One impact of a neutral 50 eV Ar atom on α-cristobalite SiO2(101) with 4.9 F per nm² (incident along the normal, on a line that passes 0.67 Å from F 0.9 Å above the top and 1.21 Å from Si 0.6 Å below the top, slab at 0 K, depths below the host's highest atom, negative above it) was studied in r²SCAN molecular dynamics (remark: one trajectory, not a mean), where its depth z of the projectile 0.8 fs into the simulation equals -4.07 angstrom, its depth z of the projectile 5 fs into the simulation equals -3.42 angstrom, its depth z of the projectile 9.2 fs into the simulation equals -2.77 angstrom, its depth z of the projectile 13.4 fs into the simulation equals -2.15 angstrom, its depth z of the projectile 16.1 fs into the simulation equals -1.82 angstrom and its depth z of the projectile 19.2 fs into the simulation equals -1.51 angstrom.

Within r²SCAN molecular dynamics, one impact of a neutral 35 eV Ar atom on p(2×2)-reconstructed Si(100) (initially bare, buckled dimers) after an uptake of 13.5 F atoms nm⁻² (normally incident, aimed 0.72 Å from F at height 1.0 Å and 1.81 Å from Si at depth 0.2 Å, substrate temperature 0 K, depths relative to the highest substrate atom, negative above it) (remark: one trajectory, not a mean) is found to have a depth z of the projectile 1 fs into the simulation of -4.15 angstrom, a depth z of the projectile 6 fs into the simulation of -3.50 angstrom, a depth z of the projectile 11 fs into the simulation of -2.85 angstrom, a depth z of the projectile 16.4 fs into the simulation of -2.21 angstrom, a depth z of the projectile 18.8 fs into the simulation of -1.96 angstrom and a depth z of the projectile 23.3 fs into the simulation of -1.61 angstrom.

Within r²SCAN molecular dynamics, one impact of a neutral 25 eV F atom on fluorinated monoclinic HfO2(-111), with 18.3 F per nm² (incident along the normal, aimed at a point 0.1 Å from the highest Hf atom, on a line that passes 0.54 Å from F 1.8 Å above the top and 0.10 Å from Hf at the top, slab at 0 K, depths below the host's highest atom, negative above it) (remark: one trajectory, not a mean) is found to have a depth z of the projectile 0.6 fs into the simulation of -4.54 angstrom, a depth z of the projectile 4.5 fs into the simulation of -3.91 angstrom, a depth z of the projectile 8.5 fs into the simulation of -3.28 angstrom, a depth z of the projectile 12.9 fs into the simulation of -2.66 angstrom, a depth z of the projectile 14.4 fs into the simulation of -2.50 angstrom and a depth z of the projectile 19.7 fs into the simulation of -2.14 angstrom.